Calculated properties

transition-state theory on RPBE//r2SCAN+rVV10 predicts that the reaction N-H* + ZrCl4 → N-ZrCl3* + HCl (first ligand exchange) on (101) face of α-cristobalite (SiO2) bearing 4.9 NH2 per square nanometre (simulation cell of area 1.63 nm²) (remark: r2SCAN+rVV10 missed its lab check on barriers; the products lie above the transition state; the surface is metastable, as it has a lower form) has a log10 of the reaction rate per free site (s⁻¹) from the gas phase at 1 Torr and 400 °C of -7.4.